Simulation summary

Q: What does HSE give for Si substituting for In in Mg4In3 in P63/m (5.56% Si)?
A: The density of states within about 0.4 eV of the Fermi energy is 0.361 states/eV per atom.

Q: What does DFT-LDA give for a (010)-oriented surface of HT-GePtTi in #62 (5.8 Å slab)?
A: The density of states within about 0.2 eV of the Fermi energy is 1.040 states/eV per atom.